First-principles data

[r2SCAN+rVV10//rev-vdW-DF2] SiH2* → SiH* + H* on the Si-terminated (10-11) surface of hexagonal MoSi2 (remark: the same calculation in rev-vdW-DF2 missed its lab check; no saddle was found on the path): E_max(proposed path) − E(adsorbed reactant) = 0.01 eV
[r2SCAN+rVV10//rev-vdW-DF2] dissociation of adsorbed Nb(CH3O)4 into adsorbed Nb(CH3O)3 and CH3O on the Si-terminated NbSi2(10-12) surface (remark: the same calculation in rev-vdW-DF2 missed its lab check; no saddle was found on the path): E_max(proposed path) − E(adsorbed reactant) = 0.03 eV
[optB88-vdW//rev-vdW-DF2] CHOH(ads) → COH(ads) + H(ads) on CoAl(110) with mixed Al/Co termination (remark: the same calculation in rev-vdW-DF2 missed its lab check; no saddle, as the path falls straight to the products): E_max(proposed path) − E(adsorbed reactant) = 0.03 eV
[RPBE//rev-vdW-DF2] *SiHF3 → *SiF3 + *H over Mo(111) (remark: it probably has a faster way to split; no saddle was found on the path; the reactant is unbound in this method, so this means little; the top lies below the separated reactants or products): E_max(proposed path) − E(adsorbed reactant) = -0.07 eV